{"compound": "Ru(0001) fully covered with fcc-site H", "system": "C atom (bonded to 3 H and N; one of 2 alike) of intact adsorbed SiH3(NMe2), surface coverage 0.99 nm⁻²", "method": "r2SCAN ΔSCF on r2SCAN+rVV10 geometries", "remark": "not checked against measurements", "core-level C 1s binding-energy shift (relative to C bonded to 3 H and N in gaseous SiH3(NMe2), after adding the adsorbate-free surface's work function) [eV]": -0.91, "initial-state part of the C 1s shift (relative to C bonded to 3 H and N in gaseous SiH3(NMe2), after adding the adsorbate-free surface's work function) [eV]": 1.16, "final-state (screening) part of the C 1s shift (relative to C bonded to 3 H and N in gaseous SiH3(NMe2), after adding the adsorbate-free surface's work function) [eV]": -2.07}
{"compound": "clean InP(110)", "system": "Si atom (in Cl3Si; bonded to 3 Cl, and to P of the surface) of the adsorbed product of the step Si2Cl6 → SiCl3* + SiCl3* (SiCl3 = trichlorosilyl), surface coverage 0.68 nm⁻²", "method": "HSE06 ΔSCF on r2SCAN+rVV10 geometries", "remark": "not checked against measurements; the product may have lower forms", "BE(Si 2p3/2) − BE(Si 2p3/2, Si bonded to 3 Cl and Si in Si2Cl6 gas) [eV]": -1.29}
{"compound": "In-Ga-Zn oxide (amorphous, 2:3:1 metal atomic ratio)", "system": "O atom (bonded to 1 In, 2 Ga and 1 Zn; 2.37 Å from the defect) at an O vacancy with one H 2.9 Å away (charge -1; as H on metal; the missing O was bonded to 2 In and 2 Ga; the metals nearest to the vacant site are Zn at 0.9 Å, In at 2.2 Å, In at 2.4 Å, Ga at 2.6 Å and Zn at 3.4 Å)", "method": "r2SCAN", "remark": "not checked against measurements; a learned potential made the glass; metals trap two of the electrons, and in HSE06 such forms are almost never as stable as charge +1; without the cell's charged background, about 0.2 eV higher per unit of positive charge; with the core hole its sign may differ", "O 1s BE shift (initial state only) vs. mean O BE of the defect-free film [eV]": 0.27, "initial-state O 1s core-level shift (CLS) from the same atom's binding energy in the pristine structure [eV]": 0.31}
{"compound": "β-gallium oxide", "system": "hydrogen–beryllium complex (H_i–Be_Ga), charge +1, spin 1/2, on the Ga site with 4 O at a mean 1.84 Å, about C1 symmetry, nucleus: Ga with 4 O at 1.82 to 1.87 Å, 3.36 Å from the atom with the most spin", "method": "HSE06", "remark": "the isotropic part lacks core polarization", "gallium-69 hyperfine parameter along the principal axis of weakest coupling [MHz]": -25.3, "gallium-69 hyperfine parameter along the principal axis of second-strongest coupling [MHz]": -26.2, "principal value of A(⁶⁹Ga) with the greatest magnitude [MHz]": -27.0}
{"compound": "hydroxylated rutile SnO2(110) (4.7 terminal OH nm⁻², 4.7 bridging OH nm⁻²)", "system": "reaction OH* + EtOH → OEt* + H2O (surface group's replacement), in-plane supercell area 1.29 nm²", "method": "r2SCAN+rVV10", "remark": "not checked against measurements; sensitive to the slab's thickness", "ΔE_ads before reaction (negative if bound) [eV]": -0.73, "reaction energy from separated reactants to separated products [eV]": 0.06, "ΔE_rxn from the separated reactants to the separated products, at the most favourable site found [eV]": -0.05, "reaction energy excluding product desorption (separated reactants to adsorbed products) [eV]": -0.57, "energy cost of desorbing the gaseous product from the surface [eV]": 0.63}
{"compound": "a-SiO2 surface at a coverage of 4.1 OH/nm²", "system": "band of the Si-O stretch of OH bonded to Si (the 2nd highest in wavenumber of 3 such; 2 modes per cell) at the reacting site before the step O-H* + O-SiMe2(NMe2)* → (O)2SiMe2* + HNMe2 (earlier: SiMe2(NMe2)2 binds at O-H and loses NMe2 as HNMe2), 1.5 nm² per periodic cell", "method": "rev-vdW-DF2", "remark": "not checked against measurements; one small patch, and a learned potential made the glass", "IIR per cell (E ⊥ surface) [km/mol]": 120}
{"compound": "aluminum nitride (AlN)", "system": "titanium–hafnium complex (Ti_Al–Hf_Al), charge 0, spin 1, about C1 symmetry, nucleus: Al with 4 N at 1.82 to 1.90 Å, 3.23 Å from the atom with the most spin", "method": "HSE06", "e²qQ/h of ²⁷Al [MHz]": 3.05, "η_EFG": 0.28, "atomic spin population (Voronoi partitioning) [electrons]": 0.013, "s contribution to the site's PAW-sphere spin magnetisation [electrons]": 0.005, "p-orbital spin population in the atom's PAW sphere [electrons]": 0.006, "integrated d spin density inside the atomic PAW sphere [electrons]": 0.002}
{"compound": "hexagonal lanthanum oxide", "space_group": "#164", "system": "vanadium on the lanthanum site, charge 0, spin 1, about C3v symmetry, nucleus: O with 5 La at 2.43 to 2.80 Å, 3.46 Å from the atom with the most spin, mean of 3 alike", "method": "r2SCAN on HSE06 geometries", "remark": "in a test radical the isotropic part was over 25% off the all-electron value", "isotropic hyperfine interaction with the oxygen-17 nucleus [MHz]": -0.69, "electron–nuclear dipolar coupling constant T for ¹⁷O (A∥ = A_iso + 2T) [MHz]": -0.30}
{"compound": "In-Ga-Zn oxide (amorphous, 1:4:1 metal atomic ratio)", "system": "Ga atom (bonded to 5 O; 3.66 Å from the defect) at interstitial H (charge +1; as a hydroxyl; nearest metals Ga at 2.4 Å, Ga at 2.4 Å, Ga at 2.7 Å, In at 3.1 Å and Ga at 3.1 Å)", "method": "HSE06 on r2SCAN geometries", "remark": "such values missed their lab check; a learned potential made the glass", "⁷¹Ga quadrupolar coupling constant C_Q [MHz]": 19.8}
{"compound": "interstitial H near the interfaces of HfO2 on an interfacial SiO2 layer on Si(001)", "system": "1.4 Å inside amorphous SiO2 from interface 1 between SiO2 and the upper (001) surface of Si, coordinated by 2 Si (q = +1) or 1 Si (q = -1)", "method": "TASK", "remark": "one site in one model; shallow levels aren't counted; its rebonding leaves an atom further out short of a bond; its depth differs with its charge", "most stable defect charge state with the Fermi energy at the top of the silicon valence band [e]": 1, "stable charge state at the Si CBM [e]": -1}
{"compound": "fluorinated anatase TiO2(001), with 4.7 terminal F per nm²", "system": "recoil ejection of O from the surface, O bonded to 2 Ti atoms of the slab and 0.91 Å lower than the highest atom, initial velocity along the outward normal, 1.28 nm² supercell, T = 0 K", "method": "RPBE on r2SCAN geometries", "remark": "not checked against measurements", "energy to remove a neutral O atom to infinity without relaxation [eV]": 8.34}
{"compound": "clean Ta(110) surface", "system": "surface Ta atom (bonded to 10 Ta, and to O of the adsorbate; 0.1 Å above the adsorbate-free surface's top heavy atom; one of 3 alike) beside adsorbed atomic O, surface coverage 0.81 nm⁻²", "method": "RPBE ΔSCF on r2SCAN+rVV10 geometries", "BE(Ta 4f7/2) relative to the Fermi edge with single-line experimental calibration [eV]": 22.32, "Ta 4f7/2 BE shift from the substrate signal [eV]": 0.75}
{"compound": "aqueous-phase hydrolysis of the Si-O linkage by water in the Si(OH)2F-OSi(OH)3 cluster representing SiO2", "system": "in water alone, 1 additional explicit solvent water, associative mechanism", "method": "PBE0-D3(BJ)/SMD//B3LYP-D4", "remark": "this method missed its lab check", "G_rel of the reactant complex (RC) at 25 °C, with the infinitely separated reactants set to zero [kJ/mol]": -1.9, "Gibbs free energy change at 25 °C from the separated reactants to transition state 1 (Si-O bond-forming step) [kJ/mol]": 42.9, "relative Gibbs energy of intermediate 1 (adduct, 25 °C, separated reactants = 0) [kJ/mol]": 36.1, "free energy at 25 °C of the second activated complex (2 hydrogen transfers) relative to the sum of the individual reactant free energies [kJ/mol]": 74.1, "Gibbs free energy change from the separated reactants to the second intermediate, an adduct, at 25 °C [kJ/mol]": 54.7, "ΔG of the product complex vs. separated reactants (25 °C) [kJ/mol]": 20.7}
{"compound": "α-alumina", "system": "yttrium–calcium complex (Y_Al–Ca_Al), lowest formation energy configuration for each q", "method": "HSE06", "remark": "the supercell may bias an open shell's anisotropy; not checked against measurements", "change in defect formation energy at -1.5% volumetric strain under hydrostatic deformation, charge state 0 [meV]": 588, "change in defect formation energy at +1.5% volumetric strain under hydrostatic deformation, charge state 0 [meV]": -581, "change in defect formation energy at -2% biaxial strain in the (001) plane for charge state 0 [meV]": 1574, "change in defect formation energy at +2% biaxial strain in the (001) plane for charge state 0 [meV]": -1540, "change in defect formation energy at -1% strain under uniaxial stress along [100] for charge state 0, most favorable orientation [meV]": 240, "change in defect formation energy at +1% strain under uniaxial stress along [100] for charge state 0, most favorable orientation [meV]": -313}
{"compound": "In-Ga-Zn oxide (amorphous, 3:2:1 metal atomic ratio)", "system": "O atom (neighbours Ga at 2.02 Å (which has 4 O), In at 2.17 Å (6 O), In at 2.23 Å (6 O), In at 2.23 Å (5 O); 2.44 Å from the defect) at an O vacancy holding one H (charge +1; as H on metal; the missing O was bonded to 2 In and 1 Ga; nearest metals Ga at 1.8 Å, In at 2.2 Å, In at 2.3 Å, In at 3.6 Å and Ga at 3.7 Å)", "method": "HSE06 on r2SCAN geometries", "remark": "such values missed their lab check; a learned potential made the glass", "¹⁷O QCC (C_Q) [MHz]": 3.30, "quadrupolar asymmetry": 0.41}
{"compound": "otherwise hydrogen-terminated InN(0001) 2×2 surface with nitrogen adatoms", "system": "reaction SiH3* + H* → SiH4(g) (recombinative desorption) at an adatom and the nearest rest atom (N-SiH3 and In-H), in-plane supercell area 1.30 nm²", "method": "r2SCAN+rVV10", "remark": "not checked against measurements; a structure isn't fully relaxed; the reference surface relaxed to a lower form", "reaction energy with products at infinite separation [eV]": 3.22, "energy cost of desorbing the gaseous product from the surface [eV]": 0.43}
{"compound": "baddeleyite-type hafnium oxide", "system": "magnesium–carbon complex (Mg_Hf–C_O), charge +1, spin 1/2, on the O site with 3 Hf at a mean 2.08 Å, about C1 symmetry, nucleus: O with 1 C at 1.43 Å, 2 Hf at 2.19 to 2.21 Å and 1 Mg at 2.46 Å, 1.43 Å from the atom with the most spin", "method": "HSE06", "isotropic hyperfine interaction with the oxygen-17 nucleus [MHz]": -12.6, "electron–nuclear dipolar coupling constant T for ¹⁷O (A∥ = A_iso + 2T) [MHz]": -17.2, "eQV_zz/h at the ¹⁷O nucleus [MHz]": -7.30, "η_EFG": 0.40, "atomic spin population (Voronoi partitioning) [electrons]": 0.097, "s contribution to the site's PAW-sphere spin magnetisation [electrons]": 0.002}
{"compound": "the reaction Si2H6* + I* → SiH3SiH2* + HI* on Si-terminated NbSi2(10-12) precovered with 5.2 I per nm²", "system": "1.53 nm² cell", "method": "optB88-vdW//rev-vdW-DF2", "remark": "the same calculation in rev-vdW-DF2 missed its lab check on clean surfaces' barriers; the barrier may be too high, as the path starts above the reactants' lowest state; the layer rearranges into a higher form than its reference, and a lower one may exist; it binds differently on the clean surface; the clean surface's value is doubtful", "ΔEa,app (covered − clean), with gas-phase reference states [eV]": 2.68}
{"compound": "amorphous ternary oxide containing gallium and zinc in a mole ratio of 1 to 2", "system": "O atom (bonded to 1 Ga and 3 Zn; 3.04 Å from the defect) at an O vacancy (charge 0; the missing O was bonded to 1 Ga and 3 Zn; nearest metals Zn at 1.6 Å, Zn at 1.7 Å, Ga at 1.8 Å, Zn at 2.3 Å and Zn at 3.5 Å)", "method": "HSE06 on r2SCAN geometries", "remark": "such values missed their lab check; a learned potential made the glass", "¹⁷O QCC (C_Q) [MHz]": 3.71}
{"compound": "bare monoclinic ZrO2(-111)", "system": "O atom (in C3H7O; bonded to C, and to Zr of the surface) of reacted Ti(OiPr)4 (split into C9H21O3Ti (on O and Zr) and C3H7O (on Zr)), coverage 0.56 per nm²", "method": "HSE06 ΔSCF on r2SCAN+rVV10 geometries", "remark": "its lab check passed, but had no case like this; other products may be lower", "O 1s core ionization energy (relative to the vacuum level of the surface with no adsorbate, calibrated using one experimental peak) [eV]": 535.17, "O 1s BE shift from the substrate signal [eV]": -0.01}
{"compound": "Ni2Al3", "space_group": "#164", "system": "suspended 0.84 nm diameter [0001]-oriented nanowire, 20 atoms per unit cell, composition Al12Ni8, T = 300 K, transport along the wire axis", "method": "RPBE on rescaled r2SCAN geometries", "remark": "not checked against measurements", "ballistic Landauer conductance [G₀]": 7.34, "Sharvin conductance per unit area [×10¹⁵ S/m²]": 0.991, "ratio of ballistic conductance per cross-sectional area to that of the bulk": 2.21, "ratio of electrical conductivity to that of the bulk for a common constant relaxation time": 1.16}
{"compound": "heteroepitaxial Si0.5Ge0.5 on Si(001) constrained to the substrate's in-plane lattice constant", "system": "Si atom (bonded to 1 Si at 2.36 Å and 2 Ge at 2.39 to 2.56 Å; 2.0 Å from the defect's centre; 3.5 Å into the Si0.5Ge0.5 from the interface) at a Ge vacancy (charge 0; 2.1 Å into the Si0.5Ge0.5 from the interface) in a stack", "method": "PBEsol ΔSCF on HSE06 geometries", "remark": "atoms' shifts narrowly missed their lab check; one small model of the interface; the frozen core made Si's shifts 12% too large in test molecules", "Si 2p core-level shift relative to the mean binding energy inside defect-free Si0.5Ge0.5 [eV]": 0.00, "initial-state (IS) core-level shift ΔEIS of Si 2p, with the mean binding energy inside the defect-free Si0.5Ge0.5 taken as zero [eV]": 0.40, "final-state contribution to the Si 2p binding-energy shift relative to the mean line inside defect-free Si0.5Ge0.5 [eV]": -0.40}
{"compound": "clean Mo(110) surface", "system": "band of the bend of CH bonded to two C and Ru (the 5th highest in wavenumber of 6 such; 2 modes per cell) at the reacting site after the step RuCp2 → Ru(C5H5)* + C5H5*, 1.1 nm² per periodic cell", "method": "PBEsol", "remark": "such values missed their lab check in r2SCAN+rVV10; the product may have lower forms", "intensity-weighted average harmonic wavenumber [cm⁻¹]": 855}
{"compound": "(0001)-oriented wurtzite-phase ZnO, surface-hydroxylated to 5.6 bridging OH groups/nm²", "system": "surface Zn atom (bonded to 4 O, and to Cl of the adsorbate; 1.2 Å below the adsorbate-free surface's top heavy atom) beside reacted TaCl5 (split into Cl4Ta (on O and Zn) and Cl (on Zn)), surface coverage 0.92 nm⁻²", "method": "r2SCAN+rVV10", "remark": "the slab has an unscreened polarization field; other products may be lower", "minimum Zn–O bond length [Å]": 1.99, "largest bonded Zn–O distance [Å]": 2.17, "substrate–adsorbate bond distance d(Zn–Cl) [Å]": 2.61}
{"compound": "As vacancy close to the interface between Al2O3 and the As-terminated In0.5Ga0.5As(001) surface", "system": "6.8 Å into the In0.5Ga0.5As from interface 1, the upper As-terminated (001) face of In0.5Ga0.5As against Al2O3, site bonded to 2 Ga + 2 In", "method": "HSE06", "remark": "one site in one model", "integrated spin density in charge state +1 [μB]": 0.00, "d_min(In–In) across the vacancy, q = +1 [Å]": 3.04}
{"compound": "Aurivillius-phase strontium bismuth tantalate", "space_group": "#36", "system": "calcium on the bismuth site", "method": "DD-RSH-CAM", "remark": "set by a bond between the host's own atoms, which hardly bind the guest; this method missed its lab check", "trap level Et − Ev (+/-) [eV]": 1.43, "trap depth Ec − Et (+/-) [eV]": 3.00}
{"compound": "extra Si atom at an interstitial site inside free-standing monolayer WSi2N4", "method": "HSE06", "remark": "such values missed their lab check", "trap level Et − Ev (2+/+) [eV]": -0.44, "trap depth Ec − Et (2+/+) [eV]": 3.08, "defect level ε(+2/+1) with respect to the vacuum level [eV]": -5.93}
{"compound": "amorphous In-Ga oxide (In:Ga = 2:1)", "system": "In atom (bonded to 6 O; 3.45 Å from the defect) at an O vacancy (charge 0; the missing O was bonded to 3 In; nearest metals In at 1.6 Å, In at 1.9 Å, In at 2.3 Å, In at 3.3 Å and In at 3.5 Å)", "method": "r2SCAN", "remark": "such values missed their lab check, which had only other elements; a learned potential made the glass", "nuclear quadrupole interaction constant C_Q(¹¹⁵In) [MHz]": 200, "quadrupolar asymmetry": 0.87}
{"compound": "the aqueous reaction Si(NH2)(OSiH3)2(NHSiH3) + H2O2 → SiH3(NH2) + Si(NH2)(OOH)(OSiH3)2", "system": "undissociated molecules at 1 mol/L in pure water, no explicit solvent", "method": "ωB97M-V/SMD//B3LYP-D4", "remark": "checked against only a few measurements", "ΔG of reaction (25 °C) [kJ/mol]": -14.5, "Eel(products) − Eel(reactants) [kJ/mol]": -11.9}
{"compound": "non-crystalline SiOₓ of composition x = 1.75 (Si40O70 cell)", "system": "reaction Si-O + H2 → Si-H + H-O of one molecule with one Si-O bond, encounter complex at a reactive Si–O bond of 1.63 Å, one chosen for a low product, attacked Si bound to 4 O, leaving O bound to 2 Si, angle 139° to the bond", "method": "r2SCAN+rVV10", "remark": "the glass is a bond-switching model", "internuclear distance r between the attacked silicon and the leaving oxygen [Å]": 1.63, "distance from the molecule-derived attacking H to the attacked Si site [Å]": 4.00, "interatomic distance between the reacting molecule's attacking H and the migrating H [Å]": 0.75, "interatomic distance between the departing O and the migrating H [Å]": 3.17}
{"compound": "a free-standing (100) film of 6 cation layers cut from cubic (fluorite, Fm-3m) CeO2", "system": "with 1 HCl taken up on each face per 29 Å² cell", "method": "HSE06 on r2SCAN+rVV10 geometries", "remark": "not checked against measurements; sensitive to the arrangement of H; the k-mesh can miss a band edge", "IP (average of both sides) [eV]": 8.49, "electron affinity averaged over both surfaces [eV]": 5.41, "calculated band-gap energy (counting any surface states) [eV]": 3.08}
{"compound": "zinc-blende GaAs", "space_group": "F-43m", "system": "C on As's site next to Sn on Ga's site, in its lowest form at each charge", "method": "HSE06", "relaxation volume in charge state 0 [Å^3]": -17.6, "dE_f/dε for biaxial strain in the (001) plane, tension positive, q = 0 [meV/%]": 91, "strain sensitivity of the defect formation energy under [110] uniaxial tensile stress, signed minimum over orientations (q = 0) [meV/%]": 42, "strain sensitivity of the defect formation energy under [110] uniaxial tensile stress, signed maximum over orientations (q = 0) [meV/%]": 48}